PBEsol predicts that SnMgAsP (I212121) has a calculated direct gap E_g,dir of 0.863 eV.
optB88-vdW predicts that ZrSn2F8 (C2/m) (remark: doubtful) has an average electron effective mass of 1.30 m_0.
SCAN predicts that Pd2Cu3In3 (P-62m) (on the lattice of Pd2Au3In3) has a calculated bandgap energy of 0.00 eV.
PBEsol gives AuLuO2 (R-3m) a formation energy from the elements of -2.25 eV per atom.